Task: estimate the PET-OMat-S (machine-learned potential) result for Pd2CuRh3 (space group #189).
Answer: formation enthalpy 0.09 eV/atom

Task: estimate the PBEsol result for the (010) surface of TiGeSi (space group Fdd2) (10.8 Å film).
Answer: E_vac − EF 4.00 eV

Task: estimate the optB88-vdW result for the (110) surface of diamond cubic Si (space group Fd-3m) (7.7 Å film, hydrogen-capped).
Answer: ionization energy 5.02 eV

Q: What does PBEsol give for neutral Ti_Ta in TiTa2C3 (space group #71) (30-atom cell, from the pure elements)?
A: The energy of formation is -0.56 eV.

Task: estimate the SCAN result for a 2D form of Pt2HfS6 (space group #162) (2 layers).
Answer: average electron effective mass 0.93 m_0

Task: estimate the SevenNet-l3i5 (machine-learned potential) result for the HfTiCN(11-20) surface (space group #160) (6.3 Å film).
Answer: surface energy 2.66 J/m2

Q: What does PBE give for neutral H_i in Sc2PBr3 (space group #123) (24-atom cell)?
A: The near-Fermi-level density of states (DOS, window half-width ≈ 0.4 eV) is 0.238 states/eV per atom.

Q: What does SevenNet-l3i5 (machine-learned potential) give for GeHf2O6 (space group #21)?
A: The volume is 22.2 A^3/atom.